With ωB97M(2) with measured sublimation enthalpies and rev-vdW-DF2's formation energy of the solid, we obtain for the reaction MoCl5(g) + 13/2 SiH2I2(g) → MoSi2(s) + 5/4 SiCl4(g) + 13/4 SiI4(g) + 13/2 H2(g) (remark: the same calculation in ωB97M-V missed its lab check) a ΔH(298 K) of reaction of -6.30 eV.
Calculations on an isolated [110] wire in vacuum, 0.78 nm in diameter, of scandium trialuminide (Al3Sc) [Pm-3m, No. 221] (16 atoms/cell, cell formula Al12Sc4) with r2SCAN (remark: magnetic here, unlike the bulk, perhaps spuriously; functionals differ widely on its moments; its moments gain little, and may vanish with more k-points) yield a density of states at the Fermi level of 0.533 states/(eV atom).
Calculations on the surface reaction CH2OH* → CHOH* + H* on the Ni-terminated δ-Ni2Si(100) surface (axes b < a < c) with optB88-vdW//rev-vdW-DF2 (remark: not checked against measurements) yield a reaction energy at infinite separation of the adsorbed species of 0.31 eV.
With ωB97M-V//ωB97X-D3(BJ), we obtain for the reactant complex of the gas-phase reaction HfCl4 + cyclo[NHSiH2NHSiH2] → Hf(NHSiH2NHSiH2Cl)Cl3 (singlet; second reactant: a molecular model of a silazane ring of two Si; surface modeled: silicon nitride) (remark: not checked against measurements; a structure keeps a stray imaginary mode) a relative enthalpy at 298 K (vs. separated reactants) of -90.7 kJ mol⁻¹.
With HISS, we obtain for oxygen vacancy in 1:3:2 amorphous In-Ga-Zn oxide (In:Ga:Zn cation ratio) (mean of the values at the individual sites) (remark: a learned potential made the glass; leaves out levels buried in the valence band, so may be too shallow) a position of the filled Kohn-Sham defect state relative to the CBM, q = 0 of -2.46 eV.
Calculations on CH2C(C)CH* dissociation to CH2C(C)C* + H* at the (0001) surface of ruthenium with rev-vdW-DF2 (remark: not checked against measurements) yield a reaction energy at infinite separation of the adsorbed species of 0.20 eV.
Calculations on an In atom (bonded to 4 O at 2.01 to 2.12 Å) in amorphous InGaZnO4 of low density (5.53 g/cm³) (defect-free, quenched sample 5) with LAK on r²SCAN geometries (remark: such values missed their lab check, which had only other elements; a learned potential made the glass) yield a C_Q(¹¹⁵In) of -273 MHz.
With PBEsol, we obtain for wz-Al0.75Sc0.25N:Ca,Hf with 4.17% Ca and 4.17% Hf as percentages of all cation sites (no applied stress, one SQS realization with cell contents Al32Sc12Hf2Ca2N48, uniformly poled (one domain)) (remark: the same calculation in r2SCAN+rVV10 missed its lab check) a d33 piezoelectric coefficient of 22.8 pm/V, a d31 piezoelectric coefficient of -8.5 pm/V, a d15 piezoelectric coefficient of -3.3 pm/V and an effective d33,f of a film clamped by its substrate, along c of 12.08 pm/V.
With r²SCAN on r²SCAN+rVV10 geometries, we obtain for the reaction Si-O + HF → Si-F + H-O of one molecule with one Si-O bond in normal-density amorphous SiO2 generated by bond switching (at a typical Si–O–Si linkage of 157°, breaking bond 1.62 Å, target Si bonded to 4 O, leaving O to 2 Si) (remark: not checked against measurements; the glass is a bond-switching model) an encounter complex energy relative to the infinitely separated molecule and glass of -0.21 eV.
With r²SCAN+rVV10, we obtain for the reaction C6H11* + H2O → C6H12O + H* at a full inhibitor layer of 3-hexyne (bound by hexyne + H* → C6H11*; 3.0 per nm²) on hydroxylated monoclinic ZrO2(-111) with 4.5 bridging OH nm⁻² (simulation cell cross-section 1.33 nm²) (remark: this method missed its lab check on layers' densities and losses; a higher saddle may lie on the way) an activation energy E_a referenced to the adsorbed state of 2.74 eV and an apparent barrier (transition state vs. separated reactants) of 1.49 eV.
Calculations on the reaction H* + H* → H2(g) (recombinative desorption) at two neighbouring atoms of a step's edge (Si-H and Si-H) on H-saturated 4H-SiC(000-1) with single-bilayer steps (periodic surface cell, 2.62 nm²) with transition-state theory on r²SCAN+rVV10 (remark: this method missed its lab check on barriers; a spin crossing wasn't calculated) yield a log10(k/s⁻¹) at 1100 °C of 3.2, a log10(k/s⁻¹) at 1350 °C of 5.0 and a log10(k/s⁻¹) at 1600 °C of 6.3.
Calculations on a Gd substitutional on Hf (GdHf) in ordered Hf0.5Zr0.5O2 [Cmmm, No. 65] with HSE06 (remark: a lower state may be missing; the host's gap may be too narrow; not checked against measurements; 4f levels left out) yield an ε(−/+) − E_v of 0.34 eV and an E_c − ε(−/+) of 4.98 eV.